Sr2YInS5 (No. 36) by HSE => calculated band gap 2.83 eV
Ca2PtRhO6 (C2/m) by HSE => calculated band gap 1.57 eV
K2PbHgF6 (P4mm) by HSE => calculated band gap 3.03 eV
Rb4ScPu3Se8 (No. 166) by HSE => calculated band gap 2.13 eV
C10H14ClMnN5O5 (P-1) by HSE => calculated band gap 2.57 eV
Tl2In3Br5 (No. 12) by r2SCAN+rVV10 => calculated band gap 1.53 eV
Ba6Bi2P (P21/c) by HSE => calculated band gap 0.00 eV
NaPtTeO6 (No. 163) by HSE => calculated band gap 0.62 eV
barium metatantalate (No. 12) by HSE => calculated band gap 5.60 eV; vs experimental value: BaTa2O6 (orthorhombic): band gap 4.1 eV
Zn2PtO4 (No. 95) by r²SCAN => calculated band gap 2.20 eV
NiRu2Pt8 (No. 12) by r²SCAN => calculated band gap 0.00 eV
LiBaSbSe3 (No. 55) by r2SCAN+rVV10 => calculated band gap 1.75 eV
LuSBr (No. 59) by GW (G0W0@r2SCAN) => calculated band gap 4.62 eV
NiRuSi (No. 62) by HSE => calculated band gap 0.00 eV
Y2W4Zn3C3 (No. 15) by r²SCAN => calculated band gap 0.00 eV
LaAl2CmO6 (No. 44) by HSE => calculated band gap 4.85 eV
TlYS2 (No. 166) by HSE => calculated band gap 2.05 eV
MgMnAu4Al2 (R-3m) by r²SCAN => calculated band gap 0.00 eV
pyroxmangite (manganese metasilicate) by HSE => calculated band gap 4.22 eV
RbH2TeCl8 (No. 2) by r2SCAN+rVV10 => calculated band gap 0.00 eV
BaAgTeBr (P4/nmm) by r2SCAN+rVV10 => calculated band gap 1.13 eV
C7H6ClNO (No. 14) by HSE => calculated band gap 3.99 eV
K3Sc3MoO8 (No. 12) by HSE => calculated band gap 1.78 eV
Fr2HoAgBr6 (No. 225) by HSE (remark: 4f levels left out) => calculated band gap 4.49 eV
MnCu5Al2 (No. 123) by r²SCAN => calculated band gap 0.00 eV
AsPO4 (P21/m) by HSE => calculated band gap 6.14 eV
RaSr2Se3 (P-3m1) by HSE => calculated band gap 2.93 eV
CeMn2Ge4O12 (No. 125) by HSE => calculated band gap 1.75 eV
BaMoN3 (No. 12) by HSE => calculated band gap 1.24 eV
Nd2ThPN5 (No. 140) by HSE (remark: 4f levels left out) => calculated band gap 2.14 eV
RbTlHgCl6 (No. 149) by HSE => calculated band gap 3.27 eV
Al2GeCl8 (C2/m) by HSE => calculated band gap 4.71 eV